Relaxed structures from a DFT study of the reaction O-H* + O-Al(NMe2)2* → (O)2Al(NMe2)* + HNMe2 (later ligand exchange; following O-H* + Al(NMe2)3 → O-Al(NMe2)2* + HNMe2; the grafted Al is bonded to one O and one OH of the surface) on amorphous SiO2 with 4.1 OH per nm²

They can include metastable forms, forms that only their symmetry keeps from distorting, and reference structures, such as a clean host or a free molecule. Many lattices were held, and may come from another functional. Learned potentials proposed many of the starting structures, and made any amorphous part.

A slab (1 Al, 2 C, 16 H, 1 N, 60 O and 29 Si atoms), relaxed in r2SCAN+rVV10 with the first 34 atoms held:
109
Lattice="12.0481 0 0 -0.1842 12.0409 0 0 0 27.5" pbc="T T F"
H 6.495 8.504 6
H 1.397 2.37 6.221
H 5.891 4.253 6.189
H 11.44 11.547 6.236
O 0.269 11.59 6.618
O 0.771 2.226 6.933
O 8.161 3.645 7.092
H 10.634 4.226 7.212
Si 6.606 3.958 7.436
Si 6.571 8.685 7.449
Si 0.771 0.764 7.654
O 7.192 10.182 7.744
H 2.94 4.14 7.884
Si 9.444 3.98 8.027
O 5.941 2.668 8.148
O 7.549 7.546 8.092
O 5.076 8.57 8.086
O 2.237 0.405 8.21
O 6.488 5.182 8.481
O 9.145 0.083 8.704
O 11.695 0.874 8.784
O 9.067 5.368 8.81
O 3.884 10.753 8.875
O 9.703 2.679 8.951
Si 7.654 6.183 8.968
Si 7.948 10.878 9
Si 3.326 0.06 9.346
Si 10.2 1.178 9.301
Si 4.285 9.267 9.312
O 8.806 9.659 9.647
O 2.968 8.441 9.835
O 6.863 11.426 10.101
O 5.329 9.28 10.562
O 2.308 11.819 10.685
Si 3.011 4.293 9.33
O 2.993 5.889 9.457
O 4.471 1.167 9.663
Si 5.365 2.52 9.672
O 4.386 3.755 9.988
O 1.812 3.574 10.156
O 7.327 6.411 10.54
Si 2.845 7.018 10.573
O 6.523 2.63 10.823
O 10.342 1.085 10.903
Si 9.205 9.476 11.213
O 1.406 6.785 11.287
O 10.695 9.992 11.498
O 11.734 3.26 11.553
O 4.14 7.018 11.567
Si 1.303 3.304 11.674
O 9.006 7.962 11.704
Si 7.107 11.483 11.702
O 9.046 3.175 11.771
Si 10.453 2.353 11.916
Si 4.957 8.395 11.904
Si 7.611 2.439 12.016
Si 7.66 7.09 11.965
Si 2.017 0.274 12.145
O 7.943 0.861 12.059
O 8.193 10.371 12.102
O 1.954 1.909 12.233
O 0.342 11.776 12.388
O 6.408 8.009 12.476
O 1.696 4.567 12.644
O 5.85 11.292 12.702
Si 1.176 6.117 12.757
O 3.951 9.243 12.837
Si 11.438 10.556 12.817
O 7.939 6.087 13.196
O 2.772 11.617 13.276
O 10.716 1.813 13.409
O 11.715 6.152 13.355
O 0.242 9.3 13.367
O 7.168 2.774 13.545
O 1.983 7.162 13.721
O 10.381 11.209 13.886
Si 3.367 10.257 13.954
Si 1.177 8.432 14.38
Si 5.941 11.278 14.351
Si 10.316 0.679 14.486
H 8.056 10.558 14.571
Si 8.232 6.598 14.737
O 9.724 7.244 14.729
O 8.751 0.886 14.823
O 6.199 0.743 14.889
Si 7.409 1.812 14.869
Si 11.192 6.591 14.86
O 2.285 9.489 14.892
O 7.163 10.326 14.855
O 4.584 10.65 14.928
H 7.122 8.584 15.053
O 7.14 7.636 15.282
O 0.169 7.735 15.438
O 8.216 5.325 15.72
H 0.001 1.192 15.825
O 11.191 5.31 15.845
O 11.144 0.879 15.857
H 10.312 4.962 16.044
O 7.345 2.708 16.177
Al 6.999 4.352 16.393
H 3.557 4.123 17.084
H 4.226 6.511 17.056
N 5.535 4.86 17.204
H 5.934 6.929 17.236
H 4.807 2.882 17.315
C 4.51 3.899 17.584
C 5.164 6.223 17.551
H 5.012 6.323 18.634
H 4.328 3.924 18.668

A slab (1 Al, 2 C, 16 H, 1 N, 60 O and 29 Si atoms), relaxed in r2SCAN+rVV10 with the first 34 atoms held:
109
Lattice="12.0481 0 0 -0.1842 12.0409 0 0 0 27.5" pbc="T T F"
H 6.495 8.504 6
H 1.397 2.37 6.221
H 5.891 4.253 6.189
H 11.44 11.547 6.236
O 0.269 11.59 6.618
O 0.771 2.226 6.933
O 8.161 3.645 7.092
H 10.634 4.226 7.212
Si 6.606 3.958 7.436
Si 6.571 8.685 7.449
Si 0.771 0.764 7.654
O 7.192 10.182 7.744
H 2.94 4.14 7.884
Si 9.444 3.98 8.027
O 5.941 2.668 8.148
O 7.549 7.546 8.092
O 5.076 8.57 8.086
O 2.237 0.405 8.21
O 6.488 5.182 8.481
O 9.145 0.083 8.704
O 11.695 0.874 8.784
O 9.067 5.368 8.81
O 3.884 10.753 8.875
O 9.703 2.679 8.951
Si 7.654 6.183 8.968
Si 7.948 10.878 9
Si 3.326 0.06 9.346
Si 10.2 1.178 9.301
Si 4.285 9.267 9.312
O 8.806 9.659 9.647
O 2.968 8.441 9.835
O 6.863 11.426 10.101
O 5.329 9.28 10.562
O 2.308 11.819 10.685
Si 3.009 4.293 9.33
O 2.998 5.89 9.457
O 4.472 1.165 9.663
Si 5.365 2.519 9.673
O 4.383 3.751 9.99
O 1.805 3.582 10.157
O 7.324 6.416 10.538
Si 2.848 7.018 10.573
O 6.522 2.628 10.826
O 10.338 1.083 10.903
Si 9.205 9.476 11.212
O 1.409 6.79 11.285
O 10.694 9.998 11.489
O 11.729 3.256 11.559
O 4.141 7.018 11.567
Si 1.298 3.309 11.675
O 9.005 7.963 11.708
Si 7.106 11.482 11.702
O 9.041 3.17 11.783
Si 10.449 2.346 11.923
Si 4.958 8.395 11.905
Si 7.604 2.437 12.026
Si 7.659 7.089 11.964
Si 2.018 0.282 12.143
O 7.937 0.859 12.066
O 8.196 10.371 12.104
O 1.958 1.915 12.229
O 0.341 11.787 12.385
O 6.408 8.006 12.484
O 1.688 4.572 12.645
O 5.852 11.279 12.703
Si 1.173 6.123 12.755
O 3.948 9.244 12.835
Si 11.44 10.562 12.805
O 7.941 6.072 13.182
O 11.71 6.171 13.345
O 0.253 9.307 13.343
O 2.773 11.624 13.274
O 10.713 1.8 13.412
O 7.152 2.771 13.551
O 1.981 7.166 13.722
Si 3.367 10.263 13.95
O 10.388 11.203 13.887
Si 1.178 8.443 14.368
Si 5.948 11.256 14.352
Si 10.306 0.671 14.493
H 8.038 10.45 14.5
Si 8.245 6.539 14.729
O 9.715 7.238 14.721
O 8.752 0.92 14.839
O 7.154 10.28 14.849
O 6.207 0.719 14.892
Si 7.39 1.816 14.876
Si 11.195 6.61 14.854
O 2.279 9.502 14.887
O 4.582 10.644 14.929
H 7.074 8.468 15.098
O 7.127 7.524 15.331
O 0.157 7.767 15.427
O 8.304 5.24 15.674
H 0.008 0.665 15.912
O 11.119 0.865 15.875
O 11.234 5.344 15.855
H 10.378 4.914 15.975
O 7.294 2.685 16.203
Al 7.279 4.311 16.653
H 6.943 6.904 17.822
N 6.371 4.888 18.029
H 5.308 6.665 18.446
H 5.576 2.99 18.483
C 6.334 6.272 18.471
C 5.531 4.022 18.841
H 4.482 4.348 18.812
H 6.703 6.367 19.502
H 5.852 4.032 19.892

A slab (1 Al, 2 C, 16 H, 1 N, 60 O and 29 Si atoms), relaxed in r2SCAN+rVV10 with the first 34 atoms held:
109
Lattice="12.0481 0 0 -0.1842 12.0409 0 0 0 27.5" pbc="T T F"
H 6.495 8.504 6
H 1.397 2.37 6.221
H 5.891 4.253 6.189
H 11.44 11.547 6.236
O 0.269 11.59 6.618
O 0.771 2.226 6.933
O 8.161 3.645 7.092
H 10.634 4.226 7.212
Si 6.606 3.958 7.436
Si 6.571 8.685 7.449
Si 0.771 0.764 7.654
O 7.192 10.182 7.744
H 2.94 4.14 7.884
Si 9.444 3.98 8.027
O 5.941 2.668 8.148
O 7.549 7.546 8.092
O 5.076 8.57 8.086
O 2.237 0.405 8.21
O 6.488 5.182 8.481
O 9.145 0.083 8.704
O 11.695 0.874 8.784
O 9.067 5.368 8.81
O 3.884 10.753 8.875
O 9.703 2.679 8.951
Si 7.654 6.183 8.968
Si 7.948 10.878 9
Si 3.326 0.06 9.346
Si 10.2 1.178 9.301
Si 4.285 9.267 9.312
O 8.806 9.659 9.647
O 2.968 8.441 9.835
O 6.863 11.426 10.101
O 5.329 9.28 10.562
O 2.308 11.819 10.685
Si 3.022 4.297 9.341
O 2.977 5.887 9.533
O 4.471 1.171 9.667
Si 5.375 2.519 9.673
O 4.403 3.761 9.988
O 1.837 3.542 10.158
O 7.326 6.381 10.544
Si 2.824 7.041 10.627
O 6.557 2.639 10.799
O 10.381 1.028 10.883
Si 9.198 9.466 11.214
O 1.395 6.803 11.37
O 11.75 3.247 11.535
O 10.715 9.904 11.496
O 4.103 7.084 11.637
Si 1.319 3.286 11.672
O 9.008 7.946 11.667
Si 7.135 11.528 11.716
O 9.119 3.156 11.77
Si 10.502 2.294 11.865
Si 4.974 8.435 11.934
O 8.042 0.892 11.994
Si 7.651 2.456 11.988
Si 7.662 7.09 11.956
Si 2.004 0.25 12.142
O 8.197 10.381 12.1
O 1.926 1.88 12.246
O 0.348 11.69 12.337
O 6.433 8.036 12.438
O 1.695 4.541 12.652
Si 1.168 6.085 12.826
Si 11.515 10.427 12.789
O 5.911 11.516 12.788
O 4.09 9.328 12.945
O 7.926 6.162 13.24
O 10.845 1.667 13.326
O 2.728 11.612 13.295
O 0.347 9.203 13.355
O 7.183 2.796 13.498
O 11.718 6.072 13.463
O 2.015 7.082 13.81
O 10.511 11.057 13.917
Si 3.421 10.329 14.023
H 10.145 3.009 14.157
Si 10.468 0.533 14.438
Si 1.231 8.37 14.449
Si 5.982 11.59 14.451
O 9.356 3.211 14.675
Si 8.154 6.839 14.743
O 9.707 7.394 14.69
O 8.912 0.757 14.816
Si 7.825 2.035 14.84
Si 11.091 6.577 14.925
O 2.352 9.463 14.925
H 7.172 8.914 14.977
O 7.136 10.559 14.972
O 4.567 10.98 14.964
H 8.004 10.983 15.02
O 6.482 1.014 15.055
O 7.105 7.958 15.166
O 0.164 7.677 15.483
H 0.182 0.497 15.844
O 11.33 0.824 15.782
O 7.992 5.645 15.796
Al 9.183 4.447 15.873
O 10.741 5.293 15.855
H 6.063 4.033 16.075
N 7.836 2.942 16.459
C 6.486 3.413 16.863
H 5.834 2.556 17.052
H 9.374 1.706 17.275
C 8.355 2.02 17.51
H 7.723 1.13 17.593
H 6.569 4.02 17.767
H 8.349 2.54 18.472
